First-principles data

r²SCAN gives Ga2Ag3Ba in Cmcm a volume of 22.3 Å³ per atom.
r²SCAN gives Ni6MgSi4 in P-6m2 a volume of 12.0 Å³ per atom.